product complex of the gas-phase protolysis Hf(N(CH3)2)4 + CH3CH(CH3)OH → Hf(CH3CH(CH3)O)(N(CH3)2)3 + HN(CH3)2, singlet | PW6B95-D3(BJ)//ωB97X-D3(BJ) (remark: not checked against measurements) | enthalpy relative to the separated reactants at 298 K -139.9 kJ/mol
the aqueous cleavage of the Si-H bond of SiH(GeH3)2-H (a cluster model of SiGe) by HF with H3O⁺, 3 further explicit waters, etchant at 1 mol/L, its parts already together, direct path with no adduct | ωB97M-V/C-PCM//B3LYP-D4 (remark: this method missed its lab check) | ΔG of the reactant complex vs. separated reactants (25 °C) 49.1 kJ/mol | Gibbs free energy of activation for Si–F bond formation, Si–H bond cleavage and 3 H transfers at 25 °C relative to the separated reactants 114.0 kJ/mol | G(product complex) − G(separated reactants) at 25 °C -21.3 kJ/mol
rutile SnO2 (space group P42/mnm), vanadium (V, which isn't a vacancy) on Sn's site, charge 0, spin 1/2, about D2h symmetry, nucleus: V with 6 O at 1.95 to 1.97 Å, part of the defect and with the most spin | DFT-HSE06 | N↑ − N↓ in the atom's Voronoi cell 1.007 electrons | local s-channel spin population (PAW-sphere projection) 0.008 electrons | PAW-sphere p spin population of the atom 0.009 electrons | atomic d spin population ρ_d (PAW sphere) 0.988 electrons
gas-phase H2O activation by Pt(CH3)2(CO) through oxidative addition to yield PtH(CH3)2(OH)(CO) | transition-state theory with Eckart tunneling on r2SCAN-D4//ωB97X-D3(BJ) (remark: the same calculation in ωB97M-V missed its lab check on rates; may be far slower at low pressure) | log₁₀ of the rate coefficient in cm³ molecule⁻¹ s⁻¹ at 100 °C in the high-pressure limit -26.0 | log₁₀ of the rate coefficient in cm³ molecule⁻¹ s⁻¹ at 200 °C in the high-pressure limit -23.3 | log₁₀ of the rate coefficient in cm³ molecule⁻¹ s⁻¹ at 300 °C in the high-pressure limit -21.6 | log₁₀ of the rate coefficient in cm³ molecule⁻¹ s⁻¹ at 400 °C in the high-pressure limit -20.3
monoclinic HfO2(-111), initially bare, with O replaced by S at 0.8 per nm², recoil ejection of Hf from the surface, kick along the outward normal to the Hf atom, which has 5 Hf-O and 1 Hf-S bonds to the surface and lies 1.13 Å below the highest atom, 1.31 nm² cell at 0 K, one trajectory after a recoil of 17.93 eV, the departing fragment being the kicked atoms with any ligands that hung on them, less any that have broken away | r2SCAN molecular dynamics | M_frag (atomic spheres) at 13.46 fs 0.00 μ_B | M_frag (atomic spheres) at 24.7 fs 0.00 μ_B | M_frag (atomic spheres) at 39.48 fs 0.00 μ_B | M_frag (atomic spheres) at 53.08 fs 0.00 μ_B | M_frag (atomic spheres) at 70.91 fs 0.00 μ_B | M_frag (atomic spheres) at 94.83 fs 0.00 μ_B
extra Ti atom in organosilicate glass (SiCOH), CH2 bridge fraction 25%, charge 0, mean over cells | HSE06 on r2SCAN geometries (remark: not checked against measurements; the glass is a bond-switching model; a lower path may be missing) | energy barrier to migrate 10 Å from the most stable site 2.63 eV
Ga2O3 in the amorphous state, reaction Ga-O + NH3 → Ga-NH2 + H-O of one molecule with one Ga-O bond, at one 2.01 Å bond picked as typical, with the attacked Ga bonded to 6 O, and the leaving O to 3 Ga at angles of 112° and 136° to the bond | r2SCAN on r2SCAN+rVV10 geometries (remark: the same calculation in r2SCAN+rVV10 missed its lab check on reaction energies; a learned potential made the glass; other bonds change too; the search is unsure in glasses with a metal; includes a lasting rearrangement of the glass) | net reaction energy E_rxn (reference: molecule in vacuum and empty glass matrix, negative values favorable) 1.89 eV
amorphous In-Ga oxide (In:Ga = 1:2), In atom (with a share of the trapped electrons; neighbours O at 2.17, 2.29, 2.31 and 2.34 Å; nearest metal Ga at 2.60 Å; 3.25 Å from the defect) at interstitial H (charge -1; as a hydroxyl; nearest metals Ga at 2.4 Å, Ga at 2.5 Å, Ga at 2.6 Å, Ga at 2.6 Å and In at 2.8 Å) | DFT-r2SCAN (remark: not checked against measurements; a learned potential made the glass; metals trap two of the electrons, and in HSE06 such forms are almost never as stable as charge +1; includes a lasting rearrangement of the glass; without the cell's charged background, about 0.2 eV higher per unit of positive charge; with the core hole its sign may differ) | In 1s binding energy shift in the initial-state approximation, relative to the In mean in the pristine film 0.25 eV | change in the atom's initial-state In 1s binding energy on introducing the defect 0.20 eV
bare tetragonal SrTiO3(001), TiO2-ended, etch step *OH + *OH → *O + H2O(g) (H2O forming from OH and a neighbouring OH; once the site has reacted with 2 HCl), 1.21 nm² cell | ωB97M-V//r2SCAN+rVV10 (remark: not checked against measurements; a better way to the gas may need less; the initial surface may have a lower form) | overall activation energy with desorption included, taken as the largest climb from any state to a later one 2.13 eV
w-AlN(0001) parallel-plate capacitor (WSi2(110) plates, shorted, V = 0), 8 cation planes thick, tetragonal WSi2 strained to fit the film, abrupt single-domain model, polarized from bottom to top, with one N vacancy in the outermost layer at the bottom interface, one per 75 Å², neutral cell, planes counted from the interface that the polarization points away from | r2SCAN+rVV10 (remark: not checked against measurements; an electrode reconstructed) | N(E_F) in cation plane 1 0.0090 per eV per cation | N(E_F) in cation plane 2 0.00054 per eV per cation | N(E_F) in cation plane 3 5.7e-05 per eV per cation | N(E_F) in cation plane 4 9.9e-06 per eV per cation | N(E_F) in cation plane 5 3.2e-05 per eV per cation | N(E_F) in cation plane 6 0.00044 per eV per cation
V_O carrying 2 extra H atoms near the amorphous Al2O3/single-layer MoS2 interface, 1.5 Å into the amorphous Al2O3 from interface 1 | HISS (remark: one site in one model; includes a wider rearrangement of the stack; a lower structure may be missing; the passivant doesn't stay bonded at the defect; an unsure charge correction; not checked against measurements) | binding energy (positive if bound) relative to 2 free H atoms (Fermi level at the VBM of monolayer MoS2) 8.20 eV | binding energy (positive if bound) relative to 2 free H atoms (Fermi level at mid-gap of monolayer MoS2) 6.06 eV
Co(Me-amd)2 adsorbed on Co/Si-terminated CoSi(100) precovered with 2.6 Me-amd per nm², 1.56 nm² cell, Me-amd: N,N'-dimethylacetamidinate | r2SCAN+rVV10//rev-vdW-DF2 (remark: the same calculation in rev-vdW-DF2 missed its lab check on clean surfaces; the surface itself rearranges; the energy of spin polarization is rev-vdW-DF2's; the layer rearranges into a higher form than its reference, and a lower one may exist; the slab's lower magnetic state isn't used; may be bound too weakly, as this method favours another spin) | adsorption energy (negative values indicate binding) -1.19 eV | ΔΔE_ads vs. clean surface (positive = weaker binding) 3.79 eV